Simulation summary

Crystal & Space group & System & Functional & Remark & Result \\
\hline
2H-MoTe2 & P63/mmc & Hf on Mo's site & r²SCAN+rVV10 with HSE06 band edges & - & E$_{ZPL}$ (hole capture, initial charge -2) 0.70 eV; reorganization energy for hole capture by the q = -2 defect 0.06 eV; luminescence band width at 300 K for capture of a hole by the defect with charge -2 0.13 eV \\
ordered In$_{0.125}$Al$_{0.875}$N & Cm & Zr substitutional on Al, atomically ordered alloy, substitution at the 4b Wyckoff site, 4 neighbouring N atoms, average site–N distance 1.90 Å & HSE & this method missed its lab check on levels & E$_{ZPL}$ (hole capture, initial charge 0) 4.23 eV; reorganization energy for hole capture by the q = 0 defect 0.86 eV; mean phonon energy ħω for hole capture at q = 0 72 meV; lower bound to the Huang-Rhys S factor for hole capture at a centre in charge state 0 12.0; ΔE$_b$ (classical, nonradiative hole capture, q = 0) 3.31 eV; photoluminescence peak energy for radiative recombination of a valence-band hole with the defect in charge state 0 3.37 eV \\
hafnium silicate (HfSiO$_4$) & I4$_1$/amd & Ti substitutional on Si & HSE & this method missed its lab check on levels & E$_{ZPL}$ (hole capture, initial charge -1) 5.59 eV; reorganization energy for hole capture by the q = -1 defect 1.16 eV; mean phonon energy ħω for hole capture at q = -1 93 meV; lower bound to the Huang-Rhys S factor for hole capture at a centre in charge state -1 12.5; ΔE$_b$ (classical, nonradiative hole capture, q = -1) 4.19 eV; photoluminescence peak energy for radiative recombination of a valence-band hole with the defect in charge state -1 4.42 eV \\
cubic aluminum antimonide & - & Ni substitutional on Al & HSE & may be too deep; this method missed its lab check on levels & E$_{ZPL}$ (hole capture, initial charge -2) 1.20 eV \\
molybdenite (molybdenum disulfide) & P6$_3$/mmc & Cr interstitial & HSE & a lower state may be missing; this method missed its lab check on levels & zero-phonon line for electron capture in charge state +2 1.13 eV; structural relaxation energy after a defect of charge +2 captures an electron 0.07 eV; emission peak energy for radiative electron capture in charge state +2 1.06 eV; free-to-bound emission linewidth at 300 K (electron capture in charge state +2) 0.14 eV \\
4H-silicon carbide & - & Mn substitutional on C, at the 2a Wyckoff position with 4 Si nearest neighbours, average distance 1.89 Å & HSE & this method missed its lab check on levels & zero-phonon line for electron capture in charge state +2 1.65 eV; structural relaxation energy after a defect of charge +2 captures an electron 0.57 eV; mean energy of the phonons coupled to electron capture by a center of charge +2 58 meV; lower-bound estimate of the Huang–Rhys parameter S for electron trapping in charge state +2 9.9; classical nonradiative multiphonon (NMP) barrier for electron capture in charge state +2 0.52 eV; emission peak energy for radiative electron capture in charge state +2 1.09 eV \\
tetragonal barium titanate & P4mm & Cu interstitial & DD-RSH-CAM & the perfect host is probably unstable at 0 K; a lower state may be missing; this method missed its lab check on levels & zero-phonon line for electron capture in charge state +3 3.65 eV; structural relaxation energy after a defect of charge +3 captures an electron 1.26 eV; mean energy of the phonons coupled to electron capture by a center of charge +3 83 meV; lower-bound estimate of the Huang–Rhys parameter S for electron trapping in charge state +3 15.2; classical nonradiative multiphonon (NMP) barrier for electron capture in charge state +3 1.12 eV; emission peak energy for radiative electron capture in charge state +3 2.38 eV \\
beta-Si3N4 & P63/m & Er on Si's site & HSE & not checked against measurements & zero-phonon line for electron capture in charge state 0 5.14 eV; structural relaxation energy after a defect of charge 0 captures an electron 2.16 eV; emission peak energy for radiative electron capture in charge state 0 2.99 eV; free-to-bound emission linewidth at 300 K (electron capture in charge state 0) 0.94 eV \\
ordered Ga$_{0.125}$Al$_{0.875}$N & Cm & C substitutional on Al, atomically ordered alloy, substitution at the 4b Wyckoff site, 4 neighbouring N atoms, average site–N distance 1.89 Å & HSE & this method missed its lab check on levels & E$_{ZPL}$ (hole capture, initial charge 0) 3.76 eV; reorganization energy for hole capture by the q = 0 defect 1.23 eV; mean phonon energy ħω for hole capture at q = 0 76 meV; lower bound to the Huang-Rhys S factor for hole capture at a centre in charge state 0 16.2; ΔE$_b$ (classical, nonradiative hole capture, q = 0) 1.31 eV; photoluminescence peak energy for radiative recombination of a valence-band hole with the defect in charge state 0 2.53 eV \\
quartz-type germanium dioxide & - & Na interstitial & DD-RSH-CAM & a lower state may be missing; this method missed its lab check on levels & E$_{ZPL}$ (hole capture, initial charge 0) 8.18 eV; reorganization energy for hole capture by the q = 0 defect 2.31 eV; mean phonon energy ħω for hole capture at q = 0 63 meV; lower bound to the Huang-Rhys S factor for hole capture at a centre in charge state 0 36.6; ΔE$_b$ (classical, nonradiative hole capture, q = 0) 3.74 eV; photoluminescence peak energy for radiative recombination of a valence-band hole with the defect in charge state 0 5.87 eV \\
boron nitride (BN) & F$\bar{4}$3m & Fe interstitial & DD-RSH-CAM & a lower state may be missing; this method missed its lab check on levels & zero-phonon line for electron capture in charge state +2 3.70 eV; structural relaxation energy after a defect of charge +2 captures an electron 0.67 eV; mean energy of the phonons coupled to electron capture by a center of charge +2 143 meV; lower-bound estimate of the Huang–Rhys parameter S for electron trapping in charge state +2 4.7; classical nonradiative multiphonon (NMP) barrier for electron capture in charge state +2 3.43 eV; emission peak energy for radiative electron capture in charge state +2 3.03 eV \\
zincblende gallium phosphide & F$\bar{4}$3m & Ni interstitial & DD-RSH-CAM & a lower state may be missing; this method missed its lab check on levels & zero-phonon line for electron capture in charge state +2 1.98 eV; structural relaxation energy after a defect of charge +2 captures an electron 0.17 eV; mean energy of the phonons coupled to electron capture by a center of charge +2 30 meV; lower-bound estimate of the Huang–Rhys parameter S for electron trapping in charge state +2 5.6; classical nonradiative multiphonon (NMP) barrier for electron capture in charge state +2 4.90 eV; emission peak energy for radiative electron capture in charge state +2 1.81 eV \\
CuAu-ordered GaAlAs2 & P-4m2 & Pb on Al's site, an ordered alloy & r²SCAN with HSE06 band edges & this method missed its lab check on levels & E$_{ZPL}$ (hole capture, initial charge 0) 1.39 eV; reorganization energy for hole capture by the q = 0 defect 0.18 eV; mean phonon energy ħω for hole capture at q = 0 26 meV; lower bound to the Huang-Rhys S factor for hole capture at a centre in charge state 0 7.2; ΔE$_b$ (classical, nonradiative hole capture, q = 0) 1.97 eV; luminescence band width at 300 K for capture of a hole by the defect with charge 0 0.24 eV \\
cassiterite (tin dioxide) & - & Si substitutional on O & r²SCAN with HSE06 band edges & an unsure finite-size correction & E$_{ZPL}$ (hole capture, initial charge +5) 1.65 eV; reorganization energy for hole capture by the q = +5 defect 0.92 eV; mean phonon energy ħω for hole capture at q = +5 47 meV; lower bound to the Huang-Rhys S factor for hole capture at a centre in charge state +5 19.5; ΔE$_b$ (classical, nonradiative hole capture, q = +5) 0.15 eV; luminescence band width at 300 K for capture of a hole by the defect with charge +5 0.58 eV \\
GeSi3 & P-4m2 & Ag on Si's site, an ordered alloy, on the 2g site with 2 Si + 2 Ge neighbours at a mean 2.38 Å & DD-RSH-CAM & this method missed its lab check on levels & E$_{ZPL}$ (hole capture, initial charge -1) 0.58 eV; reorganization energy for hole capture by the q = -1 defect 0.07 eV; photoluminescence peak energy for radiative recombination of a valence-band hole with the defect in charge state -1 0.51 eV; luminescence band width at 300 K for capture of a hole by the defect with charge -1 0.14 eV \\
zinc-blende GaAs & F-43m & interstitial Mo & HSE & a lower state may be missing; this method missed its lab check on levels & E$_{ZPL}$ (hole capture, initial charge 0) 0.83 eV; reorganization energy for hole capture by the q = 0 defect 0.17 eV; mean phonon energy ħω for hole capture at q = 0 25 meV; lower bound to the Huang-Rhys S factor for hole capture at a centre in charge state 0 7.1; ΔE$_b$ (classical, nonradiative hole capture, q = 0) 0.61 eV; photoluminescence peak energy for radiative recombination of a valence-band hole with the defect in charge state 0 0.65 eV \\
beta-gallium oxide & C2/m & W interstitial & DD-RSH-CAM & a lower state may be missing; this method missed its lab check on levels & E$_{ZPL}$ (hole capture, initial charge +4) 3.10 eV; reorganization energy for hole capture by the q = +4 defect 1.10 eV; mean phonon energy ħω for hole capture at q = +4 83 meV; lower bound to the Huang-Rhys S factor for hole capture at a centre in charge state +4 13.2; ΔE$_b$ (classical, nonradiative hole capture, q = +4) 0.91 eV; photoluminescence peak energy for radiative recombination of a valence-band hole with the defect in charge state +4 2.00 eV \\
ordered Sc$_{0.125}$Al$_{0.875}$N & Cm & Ni substitutional on Sc, chemically ordered alloy & DD-RSH-CAM & this method missed its lab check on levels & zero-phonon line for electron capture in charge state 0 3.45 eV; structural relaxation energy after a defect of charge 0 captures an electron 0.83 eV; mean energy of the phonons coupled to electron capture by a center of charge 0 90 meV; lower-bound estimate of the Huang–Rhys parameter S for electron trapping in charge state 0 9.2; classical nonradiative multiphonon (NMP) barrier for electron capture in charge state 0 2.06 eV; emission peak energy for radiative electron capture in charge state 0 2.62 eV \\
wurtzite gallium nitride & P6$_3$mc & Sb substitutional on Ga & r²SCAN with HSE06 band edges & - & E$_{ZPL}$ (hole capture, initial charge +1) 2.47 eV; reorganization energy for hole capture by the q = +1 defect 0.64 eV; mean phonon energy ħω for hole capture at q = +1 75 meV; lower bound to the Huang-Rhys S factor for hole capture at a centre in charge state +1 8.6; ΔE$_b$ (classical, nonradiative hole capture, q = +1) 1.29 eV; luminescence band width at 300 K for capture of a hole by the defect with charge +1 0.55 eV \\
zincblende Ge$_{0.5}$Si$_{0.5}$ & F$\bar{4}$3m & Co interstitial & r²SCAN with HSE06 band edges & a lower state may be missing; a charge may not be stable & E$_{ZPL}$ (hole capture, initial charge 0) 0.79 eV; reorganization energy for hole capture by the q = 0 defect 0.11 eV; mean phonon energy ħω for hole capture at q = 0 36 meV; lower bound to the Huang-Rhys S factor for hole capture at a centre in charge state 0 3.0; ΔE$_b$ (classical, nonradiative hole capture, q = 0) 1.06 eV; luminescence band width at 300 K for capture of a hole by the defect with charge 0 0.19 eV \\
CdI2-type hafnium disulfide & - & W substitutional on Hf & DD-RSH-CAM & - & E$_{ZPL}$ (hole capture, initial charge -1) 1.17 eV; reorganization energy for hole capture by the q = -1 defect 0.39 eV; mean phonon energy ħω for hole capture at q = -1 34 meV; lower bound to the Huang-Rhys S factor for hole capture at a centre in charge state -1 11.4; ΔE$_b$ (classical, nonradiative hole capture, q = -1) 0.39 eV; photoluminescence peak energy for radiative recombination of a valence-band hole with the defect in charge state -1 0.78 eV \\
Si2ON2 & Cmc21 & Er on Si's site & DD-RSH-CAM & this method missed its lab check on levels & zero-phonon line for electron capture in charge state 0 6.01 eV; structural relaxation energy after a defect of charge 0 captures an electron 1.47 eV; mean energy of the phonons coupled to electron capture by a center of charge 0 81 meV; classical nonradiative multiphonon (NMP) barrier for electron capture in charge state 0 3.49 eV; emission peak energy for radiative electron capture in charge state 0 4.54 eV; free-to-bound emission linewidth at 300 K (electron capture in charge state 0) 0.85 eV \\
HfZrO4 & P-1 & interstitial Ti, an ordered alloy & DD-RSH-CAM & a lower state may be missing; this method missed its lab check on levels & zero-phonon line for electron capture in charge state +4 3.59 eV; structural relaxation energy after a defect of charge +4 captures an electron 1.36 eV; mean energy of the phonons coupled to electron capture by a center of charge +4 73 meV; lower-bound estimate of the Huang–Rhys parameter S for electron trapping in charge state +4 18.6; classical nonradiative multiphonon (NMP) barrier for electron capture in charge state +4 0.91 eV; emission peak energy for radiative electron capture in charge state +4 2.23 eV \\
alpha-alumina & R$\bar{3}$c & Bi substitutional on Al & DD-RSH-CAM & a charge may not be stable & zero-phonon line for electron capture in charge state +1 5.90 eV; structural relaxation energy after a defect of charge +1 captures an electron 1.33 eV; mean energy of the phonons coupled to electron capture by a center of charge +1 94 meV; lower-bound estimate of the Huang–Rhys parameter S for electron trapping in charge state +1 14.2; classical nonradiative multiphonon (NMP) barrier for electron capture in charge state +1 3.92 eV; emission peak energy for radiative electron capture in charge state +1 4.57 eV \\